DFT results

With DFT-PBEsol, we obtain for Ir$_2$PuSi$_2$ in P4/nmm, No. 129 (remark: not the ground state) a volume of 16.4 Å³/atom.